First-principles data

DFT (PBEsol) predicts that Fe2Co2PdPtMnNi (space group R3m) (remark: doubtful: it includes the strain energy of another functional's geometry) has a mixing energy relative to Fe2Co2PdPtNi2 and Fe2Co2PdPtMn2 in the R3m structure of 12.68 meV atom⁻¹.